## PtIrBa2O6 [P-3m1, trigonal]
DFT (LDA) results
calculated energy gap: 0.00 eV

## MoPt2Se4STe [Cm]
DFT-HSE06 results
calculated energy gap: 0.00 eV

## ordered Al0.8Ga0.2N [I-4, tetragonal]
PET-MAD-S 1.6 (machine-learned potential) results
atomic volume: 10.6 Å³ per atom

## HfRu2Ge2 [I4/mmm, tetragonal]
SevenNet-l3i5 (machine-learned potential) results
elastic stiffness coefficient c11: 197.7 GPa
elastic stiffness coefficient c12: 143.0 GPa
elastic stiffness coefficient c13: 136.1 GPa
elastic stiffness coefficient c33: 268.2 GPa
elastic stiffness coefficient c44: -17.03 GPa

## HfPt2Ge2 [I4/mmm, tetragonal]
MN12-SX results
density of states N(E) averaged over approximately EF ± 0.2 eV: 0.334 states/eV per atom

## Pb4Sn3S6Se [Cm], +2% uniaxial strain along [010]
DFT-HSE06 results
remark: doubtful: the cell may not be fully relaxed
lattice parameter a: 13.93 Å
lattice constant c: 12.61 Å
d_min(Pb–first shell): 2.797 Å
distance from Pb to its farthest first-shell neighbor: 3.212 Å
mean lateral strain ε_lat: -0.626 %

## Al3Cu8CoTi4 [P4/mmm, tetragonal]
DFT-HSE06 results
remark: doubtful: the cell isn't fully relaxed
atomic volume: 13.7 Å³ per atom

## RhPdBaGe2 [F222, orthorhombic], F222 order
DFT-PBEsol results
ΔHf: -0.70 eV per atom

## Mn2Co5Pt [P4mm], +2% biaxial strain in the (110) plane
DFT-PBEsol results
net magnetization: 1.92 μ_B/atom

## TlAg7 [Fm-3m, cubic]
SevenNet-0 (machine-learned potential) results
lowest Γ-point phonon frequency excluding acoustic modes (imaginary reported as negative): 48.34 cm^-1

## C7H7ClO4 [P-1, triclinic], +4.5% biaxial strain in the (010) plane, other dimensions held
DSH results
calculated direct gap Eg,dir: 6.044 eV

## Ni4Ti3Ge4 [Immm, orthorhombic]
PET-OMat-S (machine-learned potential) results
remark: without LO-TO splitting
highest Γ-point phonon frequency: 309 cm^-1